Formula, Space group, System, experiment, Functional, Remark, Computed band gap [eV]
rock-salt PbS, -, "(001) surface plane, 11.7 Å film", "bulk PbS (NaCl type, Fm-3m): band gap = 0.42 eV (300 K, direct)", HSE06@PBE, -, 1.54
trigonal Al2InP2As, "P3m1, trigonal", -, -, DFT (PBEsol), -, 1.28
Ta3Ge4Si2, C222, "(001) surface, 13.3 Å film", -, DFT (PBE), -, 0.00
orthorhombic Ge2Si, "Imma, orthorhombic", -, -, DFT (PBEsol), -, 0.34
monoclinic Sb4SeTe5, "C2/m, monoclinic", -, -, revPBE, -, 0.18
La2LuScO6, P3m1, -, -, DFT (PBEsol), doubtful, 3.57
Zn2MgS3, -, "(010)-oriented film, about 12 Å thick ({110} on the underlying cubic axes)", -, PBE0@PBE, -, 4.62
cubic Ag2O, -, "(111) surface plane, 8.1 Å film", bulk Ag2O (Pn-3m): band gap = 1.2 eV (approximate value), PBE+D3(BJ), -, 0.54